First-principles data

We ran transition-state theory on HSE06-D3(BJ)//r2SCAN+rVV10 on the ligand transfer F* + GeCl4 → Cl* + GeFCl3, which hands Cl to a top Al atom (originally bonded to 2 O and 2 F) on fluorinated α-Al₂O₃(0001), θ(F) = 10.2 nm⁻² (1.37 nm² surface cell) (remark: r2SCAN+rVV10 missed its lab check on barriers; the products lie above the transition state; the starting site has a lower form) and found that its log10(rate/s⁻¹) per free site, from the gas at 1 Torr and 150 °C is 0.2, its log10(rate/s⁻¹) per free site, from the gas at 1 Torr and 250 °C is 0.3, its log10(rate/s⁻¹) per free site, from the gas at 1 Torr and 350 °C is 0.4, its log10 of the rate coefficient in s⁻¹ for crossing the activation barrier from the adsorbed state, 150 °C is 6.8, its log10 of the rate coefficient in s⁻¹ for crossing the activation barrier from the adsorbed state, 250 °C is 7.8 and its log10 of the rate coefficient in s⁻¹ for crossing the activation barrier from the adsorbed state, 350 °C is 8.5.